Simulation summary

Within r2SCAN on r2SCAN+rVV10 geometries, a polar o-phase (Pca21) Hf₀.₅Zr₀.₅O₂ (010) film with 6 layers of metal ions and vacuum on both sides (polar axis c, Hf and Zr in alternate planes, 2×1 cell, bare, doped with 1 Sr for Hf and 1 O vacancy per 53 Å² cell, dopants in the second cation layer) (remark: the same calculation in r2SCAN+rVV10 missed its lab check; includes a lasting rearrangement of the host with the dopants in the middle; includes a rearrangement of a face with the dopants in the middle) is found to have a Sr dopant segregation energy from the center of the film (negative favors segregation) of 0.081 eV per Sr.

The band of the antisymmetric Al-N stretch of N bonded to three Al and Hf (3 modes per cell) at the reacting site after the step N-H* + N-Hf(NH2)3* → (N)2Hf(NH2)2* + NH3 (earlier: HfCl4 binds at N-H and loses Cl as HCl, then NH3 replaces the grafted group's Cl with NH2, releasing HCl (three times)) on AlN(10-10), with one NH2 on each top Al and one H on each top N (0.9 nm² cell) was studied in r2SCAN+rVV10 (remark: the product may have lower forms), where its intensity-weighted average harmonic wavenumber equals 774 cm^-1.

the pre-reaction complex of the gas-phase ligand exchange BBr(CH₃)₂ + Al(CH₃)₃ → B(CH₃)₃ + Al(CH₃)₂Br (singlet spin state) was studied in PW6B95-D3(BJ)//ωB97X-D3(BJ) (remark: not checked against measurements), where its ΔH_298 with respect to the isolated reactants equals -31.8 kJ/mol.

A Co_{Y} center in C-type Y₂O₃ (at the Y site with 6 O neighbors (average distance 2.28 Å), spin moment 3 μB in the -1 charge state and 2 μB in the -2 charge state, with the -1 charge state in a metastable structure) was studied in HISS (remark: such values missed their lab check), where its Franck–Condon relaxation energy in charge state -1 after a vertical transition from charge state -2 equals 1.56 eV and its Franck–Condon relaxation energy in charge state -2 after a vertical transition from charge state -1 equals 1.59 eV.

Cl trapped at a vacancy of Si in TaSi2 [P6222] (Cl next to 5 Ta and 7 Si) was studied in DFT (r2SCAN) (remark: rough, from a coarse k-mesh), where its relaxation volume equals 4.0 Å³.

Ge on Al's site next to a vacancy of Al in α-Al2O3 [R-3c] (charge -1, spin 1/2, about C1 symmetry, nucleus: Ge with 6 O at 1.84 to 1.95 Å, part of the defect, 7.94 Å from the atom with the most spin) was studied in r2SCAN on HSE06 geometries (remark: the isotropic part lacks core polarization), where its isotropic component of the germanium-73 hyperfine tensor equals 0.19 MHz and its b(⁷³Ge) (hyperfine tensor with A∥ = a + 2b) equals -0.01 MHz.

The reaction Sr* + 2 F* + CF3COOH(g) → Sr vacancy + SrF(CF3COO)(g) + HF(g) at a top Sr atom (originally bonded to 7 F) on SrF₂(111) surface (1.29 nm² surface cell) was studied in HSE06-D3(BJ)//r2SCAN+rVV10 (remark: r2SCAN+rVV10 missed its lab check on which materials etch), where its overall energy of reaction per atom etched equals 6.05 eV.

A Ba_{Sr} center in cubic SrTiO₃ was studied in hybrid DFT (HSE06) (remark: a further charge may be stable), where its sole stable charge state equals 0.00 e.

Within binary-encounter-Bethe (BEB) theory on G0W0 levels//ωB97X-D3(BJ), gaseous FeO (name: iron monoxide) (remark: not checked against measurements) is found to have a maximum total electron ionization cross section σ_max of 6.36 Å² and an electron energy at the ionization cross section maximum of 94 eV.

the elementary step SiH(CH₃)₃* → SiH(CH₃)₂* + CH₃* on the Mo(110) surface precovered by acetylacetonate (2.3 per nm²) (1.75 nm² cell, acac: acetylacetonate) was studied in r2SCAN+rVV10//rev-vdW-DF2 (remark: the same calculation in rev-vdW-DF2 missed its lab check on clean surfaces' barriers; the layer has a lower arrangement that the search missed; only an estimate, as no saddle converged; the clean surface's cell may differ in width; further bonds break past the saddle), where its transition-state destabilisation relative to the clean surface, both energies referenced to the gas (positive = less stable) equals 0.49 eV.

Within HSE06 on r2SCAN geometries, an O atom (bonded to 3 In and 1 Ga; 3.65 Å from the defect) at an O vacancy with one H 3.2 Å away (charge -1; as H on metal; the missing O was bonded to 1 In and 2 Ga; the metals nearest to the vacant site are In at 1.7 Å, Ga at 1.7 Å, Ga at 2.2 Å, Ga at 2.6 Å and Ga at 3.5 Å) in amorphous In-Ga oxide (In:Ga = 1:1) (remark: such values missed their lab check; a learned potential made the glass; metals trap two of the electrons, and in HSE06 such forms are almost never as stable as charge +1; includes a lasting rearrangement of the glass) is found to have a ¹⁷O NMR quadrupolar coupling parameter C_Q of 2.89 MHz.

Within r2SCAN+rVV10, the reaction Ga-O + H2O → Ga-OH + H-O of one molecule with one Ga-O bond in amorphous InGaZnO4 (at one 1.87 Å bond picked as typical, with the attacked Ga bonded to 5 O, and the leaving O to 1 Ga, 2 Zn and 1 In at angles of 103°, 106° and 131° to the bond) (remark: barely checked against measurements; a learned potential made the glass; other bonds change too; probably about 0.2 eV too low, to judge by coupled cluster on molecules; the search is unsure in glasses with a metal; includes the molecule's move from another atom, where it may react more easily; the attacked bond doesn't fully break) is found to have an energy barrier relative to the most stable pre-reaction complex at the bond of 1.20 eV.

Within ωB97M-V/C-PCM//B3LYP-D4, aqueous In-N scission with HCl as the etching species (In(OH)F(H₂O)-NHIn(OH)₂(H₂O) cluster for InN) (with 3 extra waters treated explicitly, 1 mol L⁻¹ preassembled etchant, metal first coordinates the incoming group) (remark: this method missed its lab check; includes the metal's uptake of water; the metal may hold too few waters; forms with a further bridge, which can be much lower, were left out) is found to have a ΔG_RC relative to isolated reactants (T = 25 °C) of -121.2 kJ/mol, a free energy at 25 °C of the intermediate with the bond unbroken and a new non-aqua ligand on the metal centre, relative to the isolated reactants of -144.5 kJ/mol, a ΔG‡ of the second TS (In–N scission with H transfer, 25 °C) measured from the separated reactants of -73.6 kJ/mol and a Gibbs free energy change from the separated reactants to the product complex at 25 °C of -160.3 kJ/mol.

a 4-layer stack of H-MoTe2 in AbA BcB AbA BcB stacking (stacking order: bottom → top, anions: uppercase) was studied in rev-vdW-DF2 (remark: not checked against measurements; sensitive to the choice of valence shells), where its layer-layer binding energy per vdW interface equals 22.77 meV Å⁻².

The recoil ejection of TiCl from the surface of (100) surface of TiN, initially bare, with 2.8 chlorine atoms added per square nanometer (TiCl with 5 Ti-N bonds to the surface given 8.573 eV of translational energy straight out along the normal, its Ti starting 2.31 Å under the highest atom, single run in a 0.71 nm² cell at 0 K) was studied in r2SCAN molecular dynamics, where its sphere-integrated magnetic moment on the TiCl fragment after 162.96 fs equals 2.04 μ_B.

Within HSE06-D3(BJ)//r2SCAN+rVV10 with a ωB97M-V cluster correction, the etch step (*NH)Si(CH3)3 + H2O(g) → *NH2 + Si(CH3)3(OH)(g) (H2O breaking the last Si-N back bond) on hydroxylated α-cristobalite SiO₂(101) (4.9 OH/nm², single silanols) (1.63 nm² surface cell) (remark: r2SCAN+rVV10 missed its lab check on barriers; a lower path may exist) is found to have an E_a (from the adsorbed state) of 1.22 eV, an E_TS (relative to separated reactants) of 0.56 eV and a reverse barrier from the adsorbed products of 1.11 eV.

Within a mean-field microkinetic model on RPBE//rev-vdW-DF2 (worse than guessing on published processes), thermal ALD of Ti5Si3 on Si/Ti-terminated Ti5Si3(0001) from TiCpCl3, then SiHCl3, then H2 (doses: 10 Pa for 2 s then 100 Pa for 10 s then 100 Pa for 10 s, with 5 s purges) (remark: this model missed its lab check; the model has no sink for the precursor's carbon, so any that stays limits growth; some by-products' volatility is assumed; etching; that may be false, as this functional puts deposition too far uphill) is found to have a net Si atom uptake per ALD cycle at 200 °C of -0.62 atoms/nm² and a net Ti atom uptake per ALD cycle at 200 °C of -1.0 atoms/nm².

A Zn atom (bonded to 4 O; 3.51 Å from the defect) at an O vacancy holding two H (charge 0; as two H on metals; the missing O was bonded to 4 Zn; nearest metals Zn at 1.6 Å, Zn at 2.1 Å, Zn at 2.1 Å, Zn at 2.7 Å and Zn at 3.5 Å) in amorphous oxide of Ga and Zn in the atomic ratio 1:5 was studied in HSE06 on r2SCAN geometries (remark: such values missed their lab check; a learned potential made the glass; includes a lasting rearrangement of the glass), where its ⁶⁷Zn NQCC (C_Q) equals 18.7 MHz.

Within LAK on r2SCAN geometries, an In atom (bonded to 6 O; 3.58 Å from the defect) at an O vacancy (charge +2; the missing O was bonded to 1 In, 2 Ga and 1 Zn; nearest metals Zn at 2.4 Å, Ga at 2.5 Å, In at 2.8 Å, Ga at 2.9 Å and Ga at 3.5 Å) in non-crystalline In–Ga–Zn oxide with [In]:[Ga]:[Zn] = 3:2:1 (remark: such values missed their lab check, which had only other elements; a learned potential made the glass) is found to have a C_Q(¹¹⁵In) of 201 MHz.

polar orthorhombic (Pca21) ZrO₂ with Mg on 6.25% of the cation sites and Ta on 12.5% of the cation sites (unstressed, a single quasi-random Zr₂₆Ta₄Mg₂O₆₄ supercell, uniform P reversal in which polar and spacer layers trade places) was studied in DFT-LDA (remark: not checked against measurements), where its E_reversed − E_initial (dopants fixed in place) equals 0.3 meV per formula unit and its spontaneous polarisation along c, taken as half the switched charge equals 55.4 μC/cm2.

Al3 Nb1 [#139] (tI8 D0₂₂, shear loading on (001) toward [010], all other stresses relaxed) was studied in DFT (r2SCAN), where its strain normal to the shear plane at 21% shear strain equals 3.4 %.

a single S atom adsorbed on Zn(0001) was studied in transition-state theory on r2SCAN+rVV10 (remark: this method missed its lab check on barriers), where its single-path hopping rate in the most favorable direction at 25 °C equals 1.9e+06 s⁻¹, its single-path hopping rate in the most favorable direction at 100 °C equals 4e+07 s⁻¹, its single-path hopping rate in the most favorable direction at 250 °C equals 1.2e+09 s⁻¹ and its single-path hopping rate in the most favorable direction at 400 °C equals 8.4e+09 s⁻¹.

Within hybrid DFT (HSE06), a C_{Ge}-Bi_{Ge} pair in Ge (total magnetic moment 1 μB for q = 0 and 0 μB for q = -1) (remark: from an extrapolated curve; such barriers missed their lab check, and real ones can be far lower) is found to have a classical barrier for electron capture at charge state 0 (configuration-coordinate diagram) of 0.00 eV and a height of the crossing point above the initial-state minimum in the configuration coordinate diagram, hole capture at q = -1 of 0.41 eV.

The reaction O-H* + (O)2Zr(NEtMe)2* → (O)3Zr(NEtMe)* + HNEtMe (later ligand exchange; following O-H* + Zr(NEtMe)4 → O-Zr(NEtMe)3* + HNEtMe and then O-H* + O-Zr(NEtMe)3* → (O)2Zr(NEtMe)2* + HNEtMe; the grafted Zr is bonded to four O of the surface) on hydroxylated monoclinic ZrO₂(-111), with 4.5 bridging OH per nm² (1.33 nm² supercell) was studied in r2SCAN+rVV10 (remark: this method missed its lab check on barriers; may be largely strain; the path ends above the lowest product, and the step's own rise may be far lower), where its overall activation energy (maximum energy increase from any state to any later state, including desorption) equals 1.74 eV.

Within r2SCAN+rVV10, α-PbO₂-structured TiO₂ with 1 Ti replaced by Ga and 1 O replaced by Cl in a cell of 16 formula units (relaxed to zero stress, lowest-energy configuration sampled, SG P1) (remark: not checked against measurements; the α-PbO2-type cell's phonons weren't tested) is found to have an average bond length d_av of Ti of 1.937 Å, an effective co-ordination number of titanium of 5.3, an average bond length d_av of Ga of 1.967 Å and an effective co-ordination number of gallium of 5.5.

the etch reaction of Ge(OH)₃-GeH₃ with NH₄⁺/HF₂⁻ (germanium cluster model, Ge-Ge bond breaking, aqueous) (reactants plus 3 explicit H2O, preformed etchant complex conc. 1 M, associative mechanism) was studied in PBE0-D3(BJ)/SMD//B3LYP-D4 (remark: this method missed its lab check; ωB97M-V's barriers for Ge and SiGe are far above those from measured etch rates), where its activation free energy at 25 °C (largest rise from the reactants or any earlier minimum) equals 144.3 kJ/mol and its log10 of the pseudo-first-order Eyring rate constant per bond in s⁻¹ at 25 °C and 1 mol/L preassociated etchant equals -12.5.

Within r2SCAN+rVV10, the ligand transfer F* + SOCl2 → Cl* + SOFCl, which hands Cl to a top Hf atom (originally bonded to 6 F) on amorphous HfF₄ (1.39 nm² surface cell) (remark: not checked against measurements; one site of one small amorphous model) is found to have an E_ads before reaction (negative = bound) of -0.95 eV, an energy of the separated products relative to the separated reactants of 0.13 eV, a reaction energy before product desorption, relative to the separated reactants of -0.35 eV and a desorption energy of the gaseous reaction product of 0.48 eV.

An O atom (bonded to 2 In and 1 Ga; 2.82 Å from the defect) at an O vacancy holding one H (charge +1; as H on metal; the missing O was bonded to 1 In and 2 Ga; nearest metals Ga at 1.7 Å, In at 2.0 Å, Ga at 2.6 Å, Ga at 3.3 Å and In at 3.4 Å) in amorphous oxide of In and Ga in the atomic ratio 1:2 was studied in DFT (r2SCAN) (remark: not checked against measurements; a learned potential made the glass; without the cell's charged background, about 0.2 eV higher per unit of positive charge; with the core hole its sign may differ), where its initial-state chemical shift of the O 1s binding energy from its mean in the defect-free film equals -0.29 eV and its initial-state O 1s core-level binding energy shift relative to the same atom in the defect-free structure equals 0.00 eV.

an interstitial metal atom, Pb, in a-SiN:H with hydrogen concentration of 20 at.% (q = +3, average of the lowest-energy sites of the cells) was studied in DFT (r2SCAN) (remark: this method missed its lab check; the glass is a bond-switching model; charge or spin leaves the guest in some cells; the guest binds to a flaw of the glass in some cells), where its d_min(Pb–X), X = any neighbouring atom equals 2.57 Å.

Within HSE06 ΔSCF on r2SCAN+rVV10 geometries, a surface In atom (bonded to 5 O, and to F of the adsorbate; 1.4 Å below the adsorbate-free surface's top heavy atom; one of 2 alike) beside the adsorbed product of the step O-H* + WF6 → O-WF5* + HF on hydroxylated (111) surface of bixbyite-type In₂O₃ with a bridging OH coverage of 3.4 nm⁻² (coverage 0.56 × 10¹⁴ cm⁻²) (remark: its lab check passed, but had no case like this; the product may have lower forms) is found to have an In 3d5/2 binding energy shift relative to the substrate peak of 0.36 eV.

the (010) surface of non-polar orthorhombic (Pbcn) HfO2 (with water at a chemical potential of -1.0 eV from a free molecule's energy at 0 K, lowest termination found) was studied in r2SCAN+rVV10 (remark: this method missed its lab check), where its γ_s equals 1.16 J/m².

near-interfacial V_O defect with one H atom added, a-HfO₂ on a-Al₂O₃ (d_int = 5.0 Å (in a-Al₂O₃, from interface #1)) was studied in TASK (remark: one site in one model; shallow levels aren't counted; the passivant doesn't stay bonded at the defect; includes a wider rearrangement of the stack; its depth differs with its charge), where its q(E_F = E_VBM), a-HfO₂ equals 3 e and its stable charge state at the CBM of amorphous HfO₂ equals -1 e.